First-principles data

| compound | space group | theory | result |
|---|---|---|---|
| Rb2CoCl4F2 | I4/mmm, no. 139 | r2SCAN+rVV10 | formation energy -1.84 eV per atom |
| La5As2Te | I4/mcm, no. 140 | PBE | magnetic moment 0.10 μB per atom |
| KMnO2 | I-42d, no. 122 | r2SCAN+U | density 3.59 g/cm³; energy above competing phases 136 meV/atom |
| BaWSiN4 | I-4, no. 82 | PBE | formation energy -0.92 eV per atom |
| Li3EuMoN4 | I222, no. 23 | r2SCAN | magnetic moment 0.67 μB per atom |
| Ti2TeCl4 | C2/c | r2SCAN+U+rVV10 | theoretical least direct gap 1.35 eV |
| NaCrTcO4 | Pm | r2SCAN+U | magnetic moment 0.00 μB per atom |
| K2HfP2 | Ibam, no. 72 | PBE | density 3.30 g/cm³; energy above competing phases 6 meV/atom; cohesive energy 3.73 eV/atom |